Simulation summary

At the PBEsol level, PdSeS [P21/c] shows a formation enthalpy of -0.29 eV atom⁻¹.
According to PET-OMat-S (machine-learned potential), the (0001) hexagonal Na3Sb surface (19.1 Å film) has an E_surf of 0.25 J m-2.
At the rev-vdW-DF2 level, an In_Mo center (next to 6 Te) in MoSeTe [#187] (1 in 8) (remark: doubtful) shows a substitution energy E_sub of 2.52 eV.
At the rSCAN level, a Te_Bi center in half-Heusler MgCuBi (1 in 8) shows a near-Fermi-level density of states (DOS, window half-width ≈ 0.4 eV) of 0.183 states/eV per atom.
According to PBEsol, a Bi_Se center in a sheet of NbSSe (1 in 12) (remark: doubtful) has a WF of 5.28 eV.
At the r²SCAN level, the (010) surface of TaW [Cmme] (11.5 Å film) shows an E_surf of 2.96 J m-2.
According to LDA, the (11-20) surface of Si2GeSn [R3m] (8.2 Å film, hydrogen-capped) (remark: doubtful: it includes the strain energy of another functional's geometry) has a surface energy γ relative to the bulk crystal and gas-phase H2 of 0.079 J m-2.
At the LDA level, a vanadium atom occupying a W lattice site (site 1 of 2) in Zr2W2C3 [#160] (1 in 8) shows a near-Fermi-level density of states (DOS, window half-width ≈ 0.4 eV) of 0.393 states/eV per atom.
According to r²SCAN, the (001) B19 WIr surface (4.9 Å film) (remark: doubtful: it includes the strain energy of another functional's geometry) has an E_surf of 2.60 J m-2.
According to PBE, a Vac_Ta[0] center in NaLiTaNbO6 [#146] (40-atom cell) has a net spin magnetisation per cell of 5 μ_B and a largest atomic spin magnetic moment of 0.815 μ_B.
According to PBE, the (010) CdHgZnTe3 surface [#44] (11.4 Å film) has an E_surf of 0.18 J m-2.
According to PBE+D3(BJ), the (001) SnGe2O6 surface [#15] (5.3 Å film) has an electron affinity of 5.72 eV.